compound	case	method	remark	lowest segregation energy relative to the same kind of site in bulk RuAl (negative if bound) [eV]
interstitial N at the Σ7 (321)[-111] symmetric tilt grain boundary in CsCl-type RuAl	1.0 solute atoms/nm²	r2SCAN	not checked against measurements	-0.70